Calculated properties

Compound & Space group & Case & Theory & Result \\
\hline
HfAu & Pmma & - & HSE06 & theoretical band gap 0.0 eV \\
W6PtGa & Pm-3 & - & PBEsol & mean atomic volume 15 Å³/atom \\
GaVO$_4$ & C2/m & - & WC & theoretical direct gap E$_g$,dir 2.458 eV \\
alpha-As2Te3 & C2/m & +2% biaxial strain in the (001) plane, other dimensions held & SCAN+rVV10 & energy difference ΔE with respect to the unstrained lattice 4.723 meV atom⁻¹; mean in-plane stress σ$_∥$ (positive = tensile) 1.311 GPa \\
Mg$_2$SCl$_2$ & P$\bar{3}$m1 & - & HSE06+D3(BJ) & mean atomic volume 19 Å³/atom \\
ordered Cd$_{0.5}$Zn$_{0.5}$Se & R3m & (0001) plane strained biaxially by -1% & r2SCAN & ε$_⊥$ (normal to the (0001) plane) 0.744 % \\
YPd$_3$Au$_2$ & Cmmm & - & r2SCAN+SOC & mean atomic volume 19 Å³/atom \\
Cs$_4$H$_3$Br & Pmmm & - & vdW-DF3-opt2 & mean atomic volume 36 Å³/atom \\